DFT results

crystal, system, functional, remark, result
"hydroxylated α-cristobalite SiO2(101) (4.9 OH/nm², single silanols)", "etch step (*CH2)(*O)2SiF + HF(g) + NH3(g) → (*CH2)(*O)SiF2 + *OH + NH3(g) (HF breaking the Si-O back bond, with NH3 as the proton's relay; CH2 in place of one of the site's O neighbours), in-plane cell area of 1.63 nm²", HSE06-D3(BJ)//r²SCAN+rVV10, -, "theoretical band gap of the thin slab before the reaction step, including surface states 7.75 eV; highest occupied orbital energy of the initial slab on the absolute vacuum scale -9.10 eV; position of the slab's lowest empty level prior to reaction, with the vacuum level set to zero -1.35 eV; theoretical band gap Eg of the thin slab after reaction (surface states included, any gas-phase product removed) 7.49 eV; top of the slab's occupied states relative to vacuum at the end of the step, with any evolved gas removed -8.89 eV; slab LUMO energy vs. vacuum after reaction, with any gas-phase product removed -1.40 eV"
dimerized Si(100)-(2×1) with one terminal Si-F bond per dimer atom, "etch step (*Si)SiF3 + Cl2(g) → *SiCl + SiClF3(g) (Cl2 breaking the last Si-Si back bond; once the site has reacted with 2 F2), in-plane cell area of 1.18 nm²", HSE06-D3(BJ)//r²SCAN+rVV10, "its k-points omit Γ, so the gap may be too wide", "theoretical band gap of the thin slab before the reaction step, including surface states 2.08 eV; highest occupied orbital energy of the initial slab on the absolute vacuum scale -7.26 eV; position of the slab's lowest empty level prior to reaction, with the vacuum level set to zero -5.17 eV"